First-principles data

| formula | symmetry | case | theory | remark | result |
|---|---|---|---|---|---|
| alpha-NaAlO₂(10-14) surface | - | - | HSE06, as a correction to r²SCAN+rVV10 | - | E_vac − E_VBM (HSE06) 6.21 eV; EA (HSE06, most stable surface) -0.74 eV |
| Ca2SeI2 | R-3m | (0001) surface | HSE06, as a correction to r²SCAN+rVV10 | - | E_vac − E_VBM (HSE06) 6.93 eV; EA (HSE06, most stable surface) 3.31 eV |
| rhombohedral Ba₆SrZr(BO₃)₆(11-20) surface | R-3 | - | HSE06, as a correction to r²SCAN | - | E_vac − E_VBM (HSE06) 4.67 eV; EA (HSE06) -1.21 eV |
| tetragonal GaAlTeO₆(101) surface | P4₂nm | against: GaAs | HSE06, as a correction to r²SCAN+rVV10 | about 0.9 eV more on a face of like energy | E_vac − E_VBM (HSE06) 8.29 eV; EA (HSE06) 4.49 eV |
| chalcopyrite LiInSe2 | I-42d | (110) surface | HSE06, as a correction to r²SCAN+rVV10 | - | E_vac − E_VBM (HSE06) 6.60 eV; EA (HSE06, most stable surface) 3.89 eV |
| chalcopyrite AgAlTe₂(110) surface | - | - | HSE06, as a correction to r²SCAN+rVV10 | - | E_vac − E_VBM (HSE06) 5.64 eV; EA (HSE06) 3.33 eV |
| rhombohedral Mg₂TeBr₂(0001) surface | R-3m | - | HSE06, as a correction to r²SCAN+rVV10 | - | E_vac − E_VBM (HSE06) 5.42 eV; EA (HSE06, most stable surface) 3.25 eV |
| ScAlCO | P63mc | (10-10) surface | HSE06, as a correction to r²SCAN+rVV10 | - | E_vac − E_VBM (HSE06) 4.39 eV; EA (HSE06) 2.23 eV |
| monoclinic PbTi₂O₆(10-1) surface | C2/m | - | HSE06, as a correction to r²SCAN+rVV10 | about 0.3 eV more on a face of like energy | E_vac − E_VBM (HSE06) 8.18 eV; EA (HSE06) 5.91 eV |
| Cs2NaVO4 | P21/m | (10-1) surface | HSE06, as a correction to r²SCAN+rVV10 | - | E_vac − E_VBM (HSE06) 5.10 eV; EA (HSE06, most stable surface) -0.49 eV |
| trigonal MgZn₂As₂(11-20) surface | P-3m1 | atoms: as cut | HSE06, as a correction to r²SCAN+rVV10 | - | E_vac − E_VBM (HSE06) 4.19 eV; EA (HSE06) 3.43 eV |
| tetragonal perovskite NaTaO₃(100) surface | - | - | HSE06, as a correction to r²SCAN+rVV10 | about 0.3 eV less on a face of like energy; a learned potential puts a cut that couldn't be used 0.14 J/m² lower | E_vac − E_VBM (HSE06) 7.72 eV; EA (HSE06) 3.91 eV |